DFT results

a-InGaZnO4 (low density, 4.75 g/cc), Ga atom (bonded to 4 O; 3.81 Å from the defect) at interstitial H (charge -1; as H on metal; nearest metals Ga at 1.6 Å, In at 2.9 Å, Zn at 2.9 Å, In at 3.1 Å and Zn at 3.1 Å) by LAK on r2SCAN geometries (remark: such values missed their lab check; a learned potential made the glass; the structure isn't a minimum in HSE06; usually not the lowest form at this charge; includes a lasting rearrangement of the glass) => ⁷¹Ga NMR quadrupolar coupling parameter C_Q -17.3 MHz